Computed values

tetragonal Hf₂ZrTiO₈ (P4̄2m, #111), substitutional La on the Zr site, substituted fraction x = 1/4 | r²SCAN+D3(BJ)-ATM (remark: doubtful) | substitution energy E_sub: 3.31 eV
tetragonal KNi₂Se₂ (I4/mmm, #139), substitutional Mn on the Ni site, substituted fraction x = 1/10 | PET-OMat-S (machine-learned potential) | substitution energy E_sub: -0.62 eV
ullmannite-type PdSbS, substitutional Pb on the Sb site, substituted fraction x = 1/8 | PET-OMAD-S (machine-learned potential) | substitution energy E_sub: 0.03 eV
PtPdSe4 (P21/c), P substituting for Se (site 2 of 2), 1 in 16 | DFT-PBEsol (remark: doubtful: it includes the strain energy of another functional's geometry) | substitution energy E_sub: -0.80 eV
monoclinic Si₃C₂Ge (Pm, #6), substitutional P on the Ge site (site 1 of 2), substituted fraction x = 1/4 | DFT-PBE (remark: doubtful) | substitution energy E_sub: -0.89 eV
triclinic Ge₆S₂SeTe₃ (P1, #1), substitutional P on the S site (site 1 of 2), substituted fraction x = 1/4 | DFT-PBEsol | substitution energy E_sub: 0.75 eV
orthorhombic PdAu₂In₃ (Cmmm, #65), substitutional Pt on the Pd site, substituted fraction x = 1/6 | DFT-PBEsol | substitution energy E_sub: 0.32 eV
cubic C (Ia3̄, #206), substitutional Ga, substituted fraction x = 1/32 | DFT (LDA) (remark: doubtful: it includes the strain energy of another functional's geometry) | substitution energy E_sub: 6.84 eV
trigonal Si₂CGe (P3m1, #156), substitutional As on the Ge site (site 2 of 3), substituted fraction x = 1/9 | DFT-PBEsol (remark: doubtful) | substitution energy E_sub: -0.11 eV
monoclinic HfWTi₂O₈ (Pm, #6), substitutional Ta on the Ti site (site 1 of 2), substituted fraction x = 1/8 | DFT (r2SCAN) (remark: doubtful: it includes the strain energy of another functional's geometry) | substitution energy E_sub: 0.99 eV
monoclinic MgCd₄ZnTe₆ (Cm, #8), substitutional In on the Cd site (site 4 of 4), substituted fraction x = 1/12 | revPBE (remark: doubtful: it includes the strain energy of another functional's geometry) | substitution energy E_sub: 0.62 eV
cubic Cs₂PtH₆ (Fm3̄m, #225), substitutional Sb on the Pt site, substituted fraction x = 1/4 | DFT-PBE (remark: doubtful: it includes the strain energy of another functional's geometry) | substitution energy E_sub: 4.88 eV
monoclinic W₂Se₃Te (Cm, #8), substitutional vanadium on the W site (site 1 of 3), substituted fraction x = 1/8 | rVV10 | substitution energy E_sub: -0.45 eV
Zr4C3N (R-3m), O substituting for N, 1 in 4 | SevenNet-l3i5 (machine-learned potential) | substitution energy E_sub: -1.79 eV
tetragonal Ag₂GaAlSe₄ (I4̄, #82), substitutional Ge on the Ga site, substituted fraction x = 1/4 | RPBE (remark: doubtful: it includes the strain energy of another functional's geometry) | substitution energy E_sub: 1.46 eV
Ga4Sb3Bi (P-4m2), Zn substituting for Ga (next to 2 Bi and 2 Sb), 1 in 16 | DFT-PBE | substitution energy E_sub: 0.26 eV
orthorhombic Be₃ZnO₄ (Amm2, #38), substitutional Cl on the O site (next to 4 Be), substituted fraction x = 1/16 | MS2 (remark: doubtful: it includes the strain energy of another functional's geometry) | substitution energy E_sub: 5.20 eV
Al2Cu (P-3m1), Ga substituting for Al, 1 in 18 | DFT-PBEsol | substitution energy E_sub: 0.08 eV
monoclinic WMo₃STe₇ (Pm, #6), substitutional As on the S site, substituted fraction x = 1/4 | PET-OMAD-S (machine-learned potential) (remark: doubtful: it includes the strain energy of another functional's geometry) | substitution energy E_sub: 1.45 eV
cubic Ti₃Sb (Pm3̄n, #223), substitutional In on the Sb site, substituted fraction x = 1/8 | DFT-PBEsol | substitution energy E_sub: 1.08 eV
trigonal CrNiSe₂ (P3̄m1, #164), substitutional N on the Se site, substituted fraction x = 1/18 | DFT (r2SCAN) (remark: doubtful: it includes the strain energy of another functional's geometry) | substitution energy E_sub: 1.83 eV
Bi2RuFeO6 (R3), Si substituting for Bi (site 2 of 2), 1 in 6 | DFT-PBE (remark: not the ground state; doubtful) | substitution energy E_sub: -1.44 eV
tetragonal K₃BaSe₂Cl (P4/mmm, #123), substitutional I on the Cl site, substituted fraction x = 1/4 | DFT (r2SCAN) | substitution energy E_sub: 1.06 eV
rhombohedral AlTaCSi (R3m, #160), substitutional Ge on the Si site, substituted fraction x = 1/7 | SevenNet-l3i5 (machine-learned potential) (remark: doubtful: it relaxed to a cell whose proportions differ from the given one's by over 8%) | substitution energy E_sub: 0.14 eV
CdHgZnS3 (P3m1), In substituting for Zn, under +2% of biaxial strain in the (0001) plane (on the ordered crystal's own axes), 1 in 4 | PET-OMat-S (machine-learned potential) | substitution energy E_sub: 0.45 eV
cubic In₃GaBr₃ (Pm3̄m, #221), substitutional Ge on the Ga site, substituted fraction x = 1/4 | DFT-PBE | substitution energy E_sub: -0.06 eV
tetragonal Pb₂SnTiO₆ (P4mm, #99), substitutional Sc on the Sn site, substituted fraction x = 1/4 | PET-OMat-S+D3(BJ) (machine-learned potential) | substitution energy E_sub: -4.08 eV
LiBO2 (P21/c), N substituting for O (4-fold site), 1 in 16 | DFT-PBEsol | substitution energy E_sub: 5.34 eV
hexagonal Li3P (P63/mmc), Si substituting for P, under +2% of biaxial strain in the (0001) plane, 1 in 18 | AM05 (remark: doubtful: it includes the strain energy of another functional's geometry) | substitution energy E_sub: 2.60 eV
A15 Nb₃Au, substitutional Ni on the Au site, substituted fraction x = 1/8 | MACE-MPA-0 (machine-learned potential) | substitution energy E_sub: 0.23 eV
AlN, substitutional C on the N site, biaxial ε_∥ = +0.75% on (0001), doping level 1/18 | rSCAN (remark: doubtful: it includes the strain energy of another functional's geometry) | substitution energy E_sub: 5.00 eV
Bi3SbSe3Te3, Br substituting for Se (next to 3 Bi) in a sheet, 1 in 6 | DFT-PBE | substitution energy E_sub: 0.00 eV